Computed values

| Formula | Symmetry | System | Method | Remark | Result |
|---|---|---|---|---|---|
| MgZr2Mo | P4/mmm | +0.75% strain applied along the [001] axis | PBEsol | - | density of states within about 0.2 eV of the Fermi level 0.954 states/eV per atom; mean Fermi velocity 3.233 10⁵ m/s; energy relative to the unstrained cell 0.206 meV/atom; uniaxial stress, positive in tension 0.372 GPa |
| Pu2Pt2In | P4/mbm | - | PBEsol | not the ground state | density of states within about 0.2 eV of the Fermi level 3.155 states/eV per atom; spin polarisation near the Fermi level 81.31 %; largest spin moment on one atom 4.669 μB |
| Mn3Co4Al | Cmmm | +0.75% (001) biaxial strain | r2SCAN | - | net magnetic moment 1.52 μB/atom |
| LaPdGaSi | Cmcm | - | HSE06 | - | formation energy -0.93 eV/atom |
| Rb2AgCrI6 | P-3m1 | spins ferromagnetic | r2SCAN | - | largest spin moment on one atom 3.222 μB |
| Ti2CoMg | F-43m | - | WC | - | net magnetic moment 0.31 μB/atom |
| WAl4 | I4/m | - | HSE06 | - | formation energy -0.13 eV/atom |
| Cd4HgSe5 | I4/mmm | - | PET-OMat-S (machine-learned potential) | - | bulk modulus 58 GPa |
| CrFe2AuN | P4/mmm | - | PET-OMat-S (machine-learned potential) | - | lowest optical phonon at the zone centre (negative if imaginary) 126.0 cm⁻¹ |
| LuOH | F-43m | - | MACE-MPA-0 (machine-learned potential) | - | longitudinal speed of sound in a polycrystal 5.131 km/s; transverse speed of sound in a polycrystal 2.973 km/s; elastic Debye temperature 437.2 K |
| Cu5Ge | C2/m | -3.6% biaxial strain in the (100) plane, other dimensions held | PBEsol | - | calculated band gap 0.00 eV |
| MgZn2WN4 | I-42m | - | PET-MAD-S 1.6 (machine-learned potential) | - | elastic constant C44 91.57 GPa; Poisson's ratio (Hill average) 0.294; longitudinal speed of sound in a polycrystal 5.934 km/s; transverse speed of sound in a polycrystal 3.205 km/s; elastic Debye temperature 461.0 K |
| La6MoO12 | R-3 | - | r2SCAN | - | hole mass (harmonic mean over directions) 2.811 m_e |
| SnRe2S5Te | P3m1 | - | rMS-RPBEl | - | density of states within about 0.2 eV of the Fermi level 0.594 states/eV per atom |
| MnFeGe | Pmmn | at 6 GPa | rev-vdW-DF2+SOC | - | net magnetic moment 1.59 μB/atom |
| La3LuNi4Sn2 | Amm2 | - | PBEsol | - | lattice constant a 3.760 Å; lattice constant b 10.37 Å; lattice constant c 10.61 Å; density 8.546 g/cm³; mean distance to the nearest neighbour 2.699 Å |